## monoclinic NiAg3F6 (P2_1/c, no. 14)
r2SCANh results
E_form: -1.64 eV/atom

## NdNiSn (Pnma)
DFT-r2SCAN results
E_form: -0.65 eV/atom

## tetragonal Sn3PdSr (I4mm, no. 107)
DFT-PBEsol results
E_form: -0.61 eV/atom

## Ti4GeSb2 (I4/mcm)
DFT-r2SCAN results
E_form: -0.61 eV/atom

## tetragonal HgAg2GeSe4 (I-42m, no. 121)
DFT-r2SCAN results
E_form: -0.25 eV/atom

## rhombohedral Zn2TeSe (R3m, no. 160)
DFT-r2SCAN results
E_form: -0.68 eV/atom

## gibbsite (aluminum hydroxide)
r2SCAN+rVV10 results
E_form: -1.92 eV/atom
experiment: formation enthalpy -613.7 kcal/mol for Al2O3(H2O)3 (gibbsite, 298 K)

## tetragonal Ti2N2F (I4/mmm, no. 139)
DFT-r2SCAN results
E_form: -2.33 eV/atom

## α-copper(II) iodate
r2SCAN+U results
E_form: -0.49 eV/atom
experiment: Cu(IO3)2 (phase not stated): formation enthalpy -388 kJ/mol (298.15 K)

## hexagonal Ti5As3 (P6_3/mcm, no. 193)
DFT-r2SCAN results
E_form: -0.96 eV/atom

## monoclinic Ti2HfO6 (C2/m, no. 12)
r2SCAN+U results
E_form: -3.44 eV/atom

## orthorhombic Sn3Se4 (Cmmm, no. 65)
r2SCAN+rVV10 results
E_form: -0.40 eV/atom

## orthorhombic Ga4Ru3Ni (Pmmm, no. 47)
DFT-r2SCAN results
E_form: -0.39 eV/atom

## tetragonal Al2GeTe (I-42d, no. 122)
DFT-r2SCAN results
E_form: -0.27 eV/atom

## Ba3Sr3Bi2N2 (P63/mmc)
DFT-HSE06 results
E_form: -0.91 eV/atom

## orthorhombic nickel selenate (Cmcm, no. 63)
r2SCAN+U results
E_form: -0.99 eV/atom

## orthorhombic AgCaSb (Pnma, no. 62)
r2SCAN+rVV10 results
E_form: -0.80 eV/atom

## CePdPtGe2 (P4/nmm)
DFT-r2SCAN results
E_form: -0.95 eV/atom

## trigonal Hf2CN4 (P-3m1, no. 164)
DFT-r2SCAN results
E_form: -1.31 eV/atom

## trigonal Ca2SrBaSi2O8 (P-3, no. 147)
DFT-r2SCAN results
E_form: -3.23 eV/atom

## SrRuO3 (Pnma)
DFT-r2SCAN results
E_form: -2.05 eV/atom

## hexagonal Mo3KSe3 (P6_3/m, no. 176)
DFT-r2SCAN results
E_form: -0.84 eV/atom

## monoclinic Co3O2F4 (P2_1/c, no. 14)
r2SCAN+U results
E_form: -1.84 eV/atom

## tetragonal GaCo5Mn4 (P4/mmm, no. 123)
DFT-r2SCAN results
E_form: -0.14 eV/atom

## rhombohedral ThTb3C2 (R-3m, no. 166)
optB86b-vdW results
E_form: -0.30 eV/atom

## rhombohedral NiGeO3 (R-3, no. 148)
r2SCAN+U+rVV10 results
E_form: -1.67 eV/atom

## tetragonal copper(I) sulfide (P4_32_12, no. 96)
DFT-r2SCAN results
E_form: -0.20 eV/atom
experiment: Cu2S (chalcocite, P21/c): formation enthalpy -79.5 kJ/mol (298.15 K)

## trigonal Cr4TiZr (P-3m1, no. 164)
DFT-r2SCAN results
E_form: 0.15 eV/atom

## orthorhombic Mo2La2O7 (Pnnm, no. 58)
r2SCAN+U results
E_form: -2.85 eV/atom

## trigonal Cd2CaP2 (P-3m1, no. 164)
DFT-r2SCAN results
E_form: -0.72 eV/atom

## gray arsenic
rev-vdW-DF2 results
E_form: 0.00 eV/atom
experiment: As (γ, yellow, cubic): formation enthalpy 3.5 kcal/mol, or 0.152 eV/atom (298 K)

## Ca8Y (I4/mmm)
DFT-r2SCAN results
E_form: 0.06 eV/atom